Calculated properties

PET-OMat-S (machine-learned potential) run on Ga4AlN3P2 (C2), (100)-oriented surface, 11.5 Å thick finished: surface energy γ = 1.7 J m-2
hybrid DFT (HSE06) run on Sc4RhAu2Ag (R-3m), (10-10)-oriented surface, 4.1 Å thick (remark: doubtful: it includes the strain energy of another functional's geometry) finished: surface energy γ = 1.4 J m-2
SCAN run on Pb2SeTe (I41/amd), (100) surface, 15.7 Å film (remark: doubtful: it includes the strain energy of another functional's geometry) finished: surface energy γ = 0.2 J m-2
DFT (r2SCAN) run on PtAu3In2 (C2/m), (100) surface, 19.0 Å film finished: surface energy γ = 1.0 J m-2
hybrid DFT (HSE06) run on MgScAu2 (Fm-3m), (110)-oriented surface, 11.7 Å thick (remark: doubtful: it includes the strain energy of another functional's geometry) finished: surface energy γ = 1.1 J m-2
r2SCAN+SOC run on Y2ScGe2 (P4/mbm), (100)-oriented surface, 7.3 Å thick (remark: doubtful: it includes the strain energy of another functional's geometry) finished: surface energy γ = 1.6 J m-2
PET-OMat-S (machine-learned potential) run on Ca2NiCuSn4 (Amm2), (010) surface, 6.5 Å film (remark: doubtful: the cell's symmetry or starting geometry may have kept it from a lower structure) finished: surface energy γ = 0.6 J m-2
rigid-ion Morse (force field) run on Sr2GeO4 (Fddd), (010)-oriented surface, 7.8 Å thick finished: surface energy γ = 0.8 J m-2
PET-OMAD-S (machine-learned potential) run on Pd2CuSn4 (R-3m), (0001) surface, 9.0 Å film finished: surface energy γ = 0.8 J m-2
SCAN+rVV10 run on NaHF2 (Pnnm), (001) surface, 6.9 Å film (remark: doubtful: it includes the strain energy of another functional's geometry) finished: surface energy γ = 0.4 J m-2
DFT (PBEsol) run on ordered Mg1.5Zn0.5In (P4/mmm), (110)-oriented surface, 4.4 Å thick finished: surface energy γ = 0.7 J m-2
r2SCAN+SOC run on Hf2NbWC4 (C2/m), (010)-oriented surface, 7.9 Å thick (remark: doubtful: it includes the strain energy of another functional's geometry) finished: surface energy γ = 3.2 J m-2
SevenNet-l3i5 (machine-learned potential) run on RhNiCu2 (C2/m), (010) surface, 3.8 Å film finished: surface energy γ = 1.9 J m-2
DFT (PBEsol) run on Pt5Cu2Ga (Pbam), (100) surface, 5.4 Å film finished: surface energy γ = 2.1 J m-2
DFT (r2SCAN) run on CoPtCu4 (P-3m1), (10-10)-oriented surface, 13.5 Å thick finished: surface energy γ = 1.7 J m-2
PET-OMAD-S (machine-learned potential) run on Ta8Au (I4/mmm), (001)-oriented surface, 5.1 Å thick finished: surface energy γ = 2.7 J m-2